Simulation summary

With r²SCAN on r²SCAN+rVV10 geometries, we obtain for a Nb atom (bonded to 5 Cl, and to O of the surface) of intact adsorbed NbCl5 on surface-hydroxylated m-HfO₂(-111) (2.3 OH_t and 2.3 OH_br per nm²) (coverage 0.76 per nm²) (remark: a bond of the surface opens; less sure, as electrons probably drifted into a level that the hole pulls down) a final-state Bader charge of Nb, including the core-hole charge of 2.24 e and an increase in the adsorbate's Bader electron population with the core hole (an overestimate of the charge transfer) of 0.46.
With r2SCAN meta-GGA, we obtain for Nb migration by the vacancy mechanism in Ti2AlC (P63/mmc) (on Al's site, paired with a vacancy of Al) a Bader charge on Nb in the most stable configuration of -0.72 e, a magnetic moment of Nb in the lowest-energy state of 0.01 μ_B, a ground-state relaxation volume of -0.3 Å³, a nearest niobium-titanium separation in the lowest-energy state of 2.75 Å and a nearest niobium-aluminum separation in the lowest-energy state of 2.88 Å.
Calculations on interstitial niobium diffusion in zirconium disilicide (ZrSi₂) (Cmcm, #63) (axes c < a < b) with r2SCAN meta-GGA yield a Bader charge on Nb in the most stable configuration of 0.18 e, a magnetic moment of Nb in the lowest-energy state of 0 μ_B, a ground-state relaxation volume of 29.3 Å³, a nearest niobium-silicon separation in the lowest-energy state of 2.38 Å and a nearest niobium-zirconium separation in the lowest-energy state of 2.89 Å.
With r²SCAN on r²SCAN+rVV10 geometries, we obtain for a Nb atom (bonded to 5 Cl, and to O of the surface) of intact adsorbed NbCl5 on α-cristobalite SiO2(101) with 2.4 OSiMe3 and 2.4 OH per nm² (coverage 0.61 per nm²) (remark: one of several forms of this termination; less sure, as electrons probably drifted into a level that the hole pulls down) a final-state Bader charge of Nb, including the core-hole charge of 2.14 e and an increase in the adsorbate's Bader electron population with the core hole (an overestimate of the charge transfer) of 0.33.
Calculations on an interstitial metal atom, Nb, in a-SiN:H with hydrogen concentration of 20 at.% (charge 0, mean over cells) with r2SCAN meta-GGA (remark: the glass is a bond-switching model; charge or spin leaves the guest in some cells) yield a Bader net charge q_B of Nb at the top of the migration barrier of 1.59 e, a transition-state total magnetic moment for migration of 1 μ_B, a shortest interatomic distance to Nb at the migration transition state of 1.79 Å and a strain energy of the glass at the transition state of migration of 8.59 eV.
Calculations on interstitial niobium diffusion in Ta₅N₆ (P6₃/mcm, #193) with r2SCAN meta-GGA yield a Bader charge on Nb at the saddle point of 1.76 e, a transition-state niobium magnetic moment of 0.48 μ_B, a transition-state relaxation volume of 15.5 Å³ and a nearest niobium-nitrogen distance at the transition state of 1.94 Å.
Calculations on one Nb atom on free-standing monolayer 1H-MoS2 with Re in place of one Mo (where it lands) with r²SCAN+rVV10 yield a Nb Bader charge of 1.20 e, a Hirshfeld magnetic moment of Nb of 2.13 μ_B, a net spin moment of 4 μ_B, a nearest-neighbour Nb–S distance of 2.28 Å and a nearest-neighbour Nb–Re distance of 2.89 Å.
With r2SCAN meta-GGA, we obtain for an extra Nb atom in amorphous Ta50N32O18 (relaxed from the largest voids, mean over sites) (remark: a learned potential made the glass) an electrons lost by Nb at the lowest-barrier hop's transition state (Bader analysis) of 1.76 e, an atomic volume of Nb from Bader analysis, saddle point of the easiest hop of 13.4 Å³, a local magnetic moment of Nb at the transition state of the lowest-barrier jump of 0 μ_B and a nearest-neighbour distance of Nb at the saddle point of the lowest-barrier hop of 1.94 Å.
With r²SCAN+rVV10, we obtain for single Nb atom on freestanding 1T-SnS₂ monolayer with two S vacancies at nearest sites on opposite faces (where it lands) a Nb Bader charge of 1.30 e, a Hirshfeld magnetic moment of Nb of 0.76 μ_B, a net spin moment of 1 μ_B, a nearest-neighbour Nb–S distance of 2.30 Å and a nearest-neighbour Nb–Sn distance of 2.70 Å.
Calculations on vacancy-assisted niobium migration in dimolybdenum carbide (Mo₂C) (Pbcn, #60) (on Mo's site, paired with a vacancy of Mo, axes a < c < b) with r2SCAN meta-GGA yield a Bader charge on Nb at the saddle point of 1.33 e, a transition-state niobium magnetic moment of 0 μ_B, a transition-state relaxation volume of -0.5 Å³ and a nearest niobium-carbon distance at the transition state of 2.12 Å.
With r2SCAN meta-GGA, we obtain for an added Nb atom in a-Ru₃₇Ta₃₇N₂₆ (relaxed from the largest voids, mean over sites) (remark: a learned potential made the glass) a Bader charge of Nb at its equilibrium site of 1.58 e, a volume of the Bader basin of Nb at its resting site of 12.2 Å³, a magnetic moment of Nb at rest of 0 μ_B and a nearest-neighbour distance from Nb at its equilibrium position of 2.07 Å.
Calculations on an added Nb atom in a-Ni₆₀Nb₄₀ (relaxed from the largest voids, mean over sites) with r2SCAN meta-GGA (remark: a learned potential made the glass) yield an electrons lost by Nb at the lowest-barrier hop's transition state (Bader analysis) of 0.61 e, an atomic volume of Nb from Bader analysis, saddle point of the easiest hop of 15.0 Å³, a local magnetic moment of Nb at the transition state of the lowest-barrier jump of 0 μ_B and a nearest-neighbour distance of Nb at the saddle point of the lowest-barrier hop of 2.40 Å.